First-principles data

When the (110) surface of NaCl-type plutonium monoantimonide (10.9 Å film) is calculated with BLYP, the DOS near EF (about ±0.2 eV) is 3.579 states/eV per atom, the spin polarisation of the electronic states near the Fermi level is 94.37 % and the largest local magnetic moment (spin contribution) is 5.275 Bohr magnetons.
When the (010) surface of orthorhombic ScZrZn2 [#63] (9.3 Å film) is calculated with r2SCAN+D3(BJ)-ATM, the DOS near EF (about ±0.2 eV) is 0.956 states/eV per atom.
We ran mBEEF on a film, in (100) orientation, of Y8Ag2Ga (about 8 Å thick (on the ordered crystal's own axes), with Cu for the outermost Ag) and found that its DOS near EF (about ±0.2 eV) is 0.954 states/eV per atom.
We ran PBEsol on the (110) surface of tetragonal Zr2AuAg [#123] (6.5 Å film) and found that its DOS near EF (about ±0.2 eV) is 1.065 states/eV per atom.
We ran PBEsol on monoclinic Sn2Si5C [#8] and found that its DOS near EF (about ±0.2 eV) is 0.075 states/eV per atom, its G_VRH is 52.15 GPa, its VRH Young's modulus is 130.9 GPa, its Poisson's ratio νH in the Hill approximation is 0.255, its calculated Vickers hardness (empirical relation) is 7.874 GPa and its longitudinal wave speed cL in a polycrystal is 6.267 km s⁻¹.
When the (11-20) surface of hexagonal Cr4GeC2As [#187] (5.9 Å film) is calculated with PBEsol, the DOS near EF (about ±0.2 eV) is 0.819 states/eV per atom, the spin polarisation of the electronic states near the Fermi level is 27.70 % and the largest local magnetic moment (spin contribution) is 1.691 Bohr magnetons.
When the (10-11) surface of Y3Se2 [R-3c] (5.7 Å film) is calculated with PBEsol, the DOS near EF (about ±0.2 eV) is 0.891 states/eV per atom.
We ran r2SCAN+D3(BJ)-ATM on tetragonal SrRu2SiP [#107] and found that its DOS near EF (about ±0.2 eV) is 0.427 states/eV per atom.
When tetragonal YSc2ZrSb2 [#107] is calculated with r2SCAN, the DOS near EF (about ±0.2 eV) is 0.960 states/eV per atom.
We ran r2SCAN+rVV10 on the (11-20) surface of rhombohedral Pd2NiAu [#166] (6.9 Å film) and found that its DOS near EF (about ±0.2 eV) is 0.657 states/eV per atom, its spin polarisation of the electronic states near the Fermi level is -41.23 % and its largest local magnetic moment (spin contribution) is 1.176 Bohr magnetons.
When a 2D sheet of monoclinic TaMoS2Se2 [#10] (1 layer) is calculated with r2SCAN+SOC, the DOS near EF (about ±0.2 eV) is 0.439 states/eV per atom.
When the (100) surface of tetragonal CaNiSiGe2 [#107] (4.2 Å film) is calculated with r2SCAN, the DOS near EF (about ±0.2 eV) is 0.615 states/eV per atom.
We ran r2SCAN on a (100) film of MgYAl4 (about 9 Å thick ({11-20} on the underlying hexagonal axes), with Cd for the outermost Mg) and found that its DOS near EF (about ±0.2 eV) is 0.443 states/eV per atom.
When orthorhombic SrCaGa2 [#38] is calculated with r2SCAN, the DOS near EF (about ±0.2 eV) is 0.459 states/eV per atom and the average Fermi velocity is 5.329 10⁵ m/s.
When the (10-10) surface of DyAgSn [P63mc] (4.1 Å film) is calculated with PBEsol (remark: doubtful), the DOS near EF (about ±0.2 eV) is 3.311 states/eV per atom.
We ran rev-vdW-DF2 on the (100) surface of tetragonal Cr4Ru [#87] (12.8 Å film) and found that its DOS near EF (about ±0.2 eV) is 1.160 states/eV per atom.
We ran PBEsol on the (001) surface of UB12 [Fm-3m] (11.1 Å film) and found that its DOS near EF (about ±0.2 eV) is 0.444 states/eV per atom.
When Nb3Ge2 [P4/mbm] is calculated with r2SCAN+D3(BJ), the DOS near EF (about ±0.2 eV) is 0.551 states/eV per atom.
When the (001) surface of tetragonal Ta2W [#139] (9.8 Å film) is calculated with mBEEF, the DOS near EF (about ±0.2 eV) is 0.850 states/eV per atom.
We ran PBEsol on hexagonal Nb2CN [#187] and found that its DOS near EF (about ±0.2 eV) is 0.421 states/eV per atom.
We ran r2SCAN on the (101) surface of tetragonal Hf5NbFe4 [#123] (6.1 Å film) (remark: doubtful) and found that its DOS near EF (about ±0.2 eV) is 0.973 states/eV per atom.
We ran mBEEF on TiTaNbRh [P4mm] and found that its DOS near EF (about ±0.2 eV) is 0.684 states/eV per atom and its average Fermi velocity is 3.868 10⁵ m/s.
When the (001) surface of monoclinic Li2Ta3N5 [#12] (9.6 Å film) is calculated with HSE06, the DOS near EF (about ±0.2 eV) is 0.103 states/eV per atom.
When the (111) surface of L12 Ni3Sn [#221] (6.4 Å film) is calculated with PBEsol, the DOS near EF (about ±0.2 eV) is 1.348 states/eV per atom.